Mn₂AuAl [Pmmm] by PET-OMat-S (machine-learned potential) => average volume per atom 14.8 Å^3/atom